DFT results

When a Ru atom (in O2Ru; bonded to 2 O, and to Cl of the surface) of reacted RuO4 (split into ClO2Ru (with Cl from the slab, on Si) and 2 × O (on Si)) on Cl-terminated Si(111) (one Cl per top-layer Si atom) (coverage 0.87 per nm²) is calculated with r²SCAN+rVV10 (remark: other products may be lower), the minimum Ru–O bond length is 1.61 angstrom, the length of the longest ruthenium–oxygen bond is 1.88 angstrom, the interatomic distance of the Ru-Cl bond (adsorbate to substrate) is 2.21 angstrom and the height z (z = 0 at the top heavy atom of the adsorbate-free surface) is 1.5 angstrom.